We ran one-shot HSE06 on r²SCAN+rVV10 orbitals and geometries on an unsupported 6-cation-layer Hf0.5Zr0.5O2 (110) slab cleaved from the tetragonal P42/nmc phase (indices defined for lattice constants 3.6, 3.6, 5.2 Å, hafnium and zirconium occupying alternate planes, double-sided adsorption with 1 HCl per side in a 26 Å² cell) (remark: not checked against measurements; it may have no barrier to the lower form; sensitive to the arrangement of H; only metastable) and found that its change in ionization potential relative to the bare film (from the bulk VBM, averaged over both surfaces) is -0.39 eV.
When a free-standing (11-20) film of 6 cation layers cut from α (corundum, R-3c) Al2O3 (indexed on a 4.8 × 4.8 × 13.0 Å cell, with 2 HCl taken up on each face per 36 Å² cell) is calculated with one-shot HSE06 on r²SCAN+rVV10 orbitals and geometries (remark: not checked against measurements; sensitive to the arrangement of H), the change in ionization potential relative to the bare film (from the bulk VBM, averaged over both surfaces) is 0.05 eV.
When a freestanding (110)-oriented HfO2 thin film 8 cation layers thick, cut from the ferroelectric orthorhombic Pca2_1 phase (polar axis [001], HF-covered surfaces (3 HF/36 Å² each)) is calculated with one-shot HSE06 on r²SCAN+rVV10 orbitals and geometries (remark: not checked against measurements; sensitive to the arrangement of H), the change in ionization potential relative to the bare film (from the bulk VBM, averaged over both surfaces) is 1.66 eV.
When a free-standing ZrO2 slab (parent phase: monoclinic P21/c, orientation: (100), cation layers: 6) (with 2 adsorbed HCl per face in a 28 Å² surface unit cell) is calculated with one-shot HSE06 on r²SCAN+rVV10 orbitals and geometries (remark: not checked against measurements; sensitive to the arrangement of H), the change in ionization potential relative to the bare film (from the bulk VBM, averaged over both surfaces) is 0.87 eV.